First-principles data

At the r²SCAN+U shifted to the HSE06 gap level, Na3FePd2O6 in No. 2 shows a refractive index n (λ → ∞) of 2.33, an electronic dielectric constant of 5.41, a real refractive index (589 nm) of 2.58, a double refraction at long wavelengths of 0.343, a birefringence at 589 nm of 0.544 and an energy at which direct absorption first reaches 1 per micrometre of 2.26 eV.
According to r²SCAN shifted to the HSE06 gap with spin–orbit coupling, CsNI in No. 12 has a refractive index n (λ → ∞) of 1.59, an electronic dielectric constant of 2.53, a real refractive index (589 nm) of 1.62, a double refraction at long wavelengths of 0.058, a birefringence at 589 nm of 0.060 and an Abbe number of 32.
At the r²SCAN+rVV10 shifted to the HSE06 gap level, formic acid (CH2O2) in Pna21 shows a refractive index n (λ → ∞) of 1.53, an electronic dielectric constant of 2.34, a real refractive index (589 nm) of 1.54, a double refraction at long wavelengths of 0.206, a birefringence at 589 nm of 0.216 and an Abbe number of 65.
According to r²SCAN shifted to the HSE06 gap, Mg3As2 in P42/nmc has a refractive index n (λ → ∞) of 2.69, an electronic dielectric constant of 7.24, a real refractive index (589 nm) of 3.02, a double refraction at long wavelengths of 0.011, a birefringence at 589 nm of 0.023 and an energy at which direct absorption first reaches 1 per micrometre of 2.25 eV.
At the r²SCAN shifted to the HSE06 gap level, LuP5O14 in No. 15 shows a refractive index n (λ → ∞) of 1.61, an electronic dielectric constant of 2.58, a real refractive index (589 nm) of 1.62, a double refraction at long wavelengths of 0.028, a birefringence at 589 nm of 0.029 and an Abbe number of 81.
At the r²SCAN+rVV10 shifted to the HSE06 gap level, Cs2Ce2TeS3 in P3m1 shows a refractive index n (λ → ∞) of 2.11, an electronic dielectric constant of 4.44, a real refractive index (589 nm) of 2.19, a double refraction at long wavelengths of 0.070, a birefringence at 589 nm of 0.094 and an energy at which direct absorption first reaches 1 per micrometre of 2.67 eV.
According to r²SCAN+rVV10 shifted to the HSE06 gap, C13H13AgN4O3S in P-1 has a refractive index n (λ → ∞) of 1.87, an electronic dielectric constant of 3.49, a real refractive index (589 nm) of 1.96, a double refraction at long wavelengths of 0.566, a birefringence at 589 nm of 0.708 and an Abbe number of 12.
According to r²SCAN+rVV10 shifted to the HSE06 gap, Gd4OsBr4 in No. 15 has a refractive index n (λ → ∞) of 3.03, an electronic dielectric constant of 9.21, a real refractive index (589 nm) of 3.10, a double refraction at long wavelengths of 0.240, a birefringence at 589 nm of 0.239 and an energy at which direct absorption first reaches 1 per micrometre of 1.00 eV.
According to r²SCAN shifted to the HSE06 gap, Li4HgAs2 in R-3m has a refractive index n (λ → ∞) of 2.64, an electronic dielectric constant of 6.99, a real refractive index (589 nm) of 3.08, a double refraction at long wavelengths of 1.026, a birefringence at 589 nm of 1.639 and an energy at which direct absorption first reaches 1 per micrometre of 2.08 eV.
At the r²SCAN+rVV10 shifted to the HSE06 gap level, Cs2ScGaS4 in No. 70 shows a refractive index n (λ → ∞) of 1.98, an electronic dielectric constant of 3.91, a real refractive index (589 nm) of 2.05, a double refraction at long wavelengths of 0.113, a birefringence at 589 nm of 0.131 and an Abbe number of 20.
According to r²SCAN+U shifted to the HSE06 gap, cobalt sulfate in No. 152 has a refractive index n (λ → ∞) of 1.63, an electronic dielectric constant of 2.65, a real refractive index (589 nm) of 1.64, a double refraction at long wavelengths of 0.019, a birefringence at 589 nm of 0.020 and an Abbe number of 56.
According to r²SCAN+rVV10 shifted to the HSE06 gap, Na4LaNp3Se8 in No. 166 has a refractive index n (λ → ∞) of 2.48, an electronic dielectric constant of 6.17, a real refractive index (589 nm) of 2.99, a double refraction at long wavelengths of 0.332, a birefringence at 589 nm of 0.802 and an energy at which direct absorption first reaches 1 per micrometre of 1.86 eV.
At the r²SCAN+rVV10 shifted to the HSE06 gap level, C18H26Mo4N6O14 in P-1 shows a refractive index n (λ → ∞) of 1.87, an electronic dielectric constant of 3.49, a real refractive index (589 nm) of 1.91, a double refraction at long wavelengths of 0.146, a birefringence at 589 nm of 0.155 and an Abbe number of 29.
According to r²SCAN shifted to the HSE06 gap, CsCO2N6 in P21/c has a refractive index n (λ → ∞) of 1.70, an electronic dielectric constant of 2.89, a real refractive index (589 nm) of 1.74, a double refraction at long wavelengths of 0.246, a birefringence at 589 nm of 0.269 and an Abbe number of 27.
According to r²SCAN shifted to the HSE06 gap, Rb3Rh2IrSe6 in No. 12 has a refractive index n (λ → ∞) of 3.02, an electronic dielectric constant of 9.10, a real refractive index (589 nm) of 3.97, a double refraction at long wavelengths of 0.626, a birefringence at 589 nm of 1.321 and an energy at which direct absorption first reaches 1 per micrometre of 1.95 eV.
According to r²SCAN shifted to the HSE06 gap, CuSn(BO3)2 in No. 2 has a refractive index n (λ → ∞) of 1.80, an electronic dielectric constant of 3.24, a real refractive index (589 nm) of 1.83, a double refraction at long wavelengths of 0.138, a birefringence at 589 nm of 0.152 and an Abbe number of 46.